Simulation summary

| Crystal | System | Functional | E$_{vac}$ − E$_{VBM}$ [eV] |
|---|---|---|---|
| CdI2-type I$_{2}$Mg | free-standing 2D crystal, 3 layers | r2SCAN+D3(BJ) | 6.70 |